Simulation summary

| Formula | experiment | Functional | Static dielectric constant |
|---|---|---|---|
| cubic TiSrO₃ | static permittivity = 300 (cubic) | LDA | 598.0 |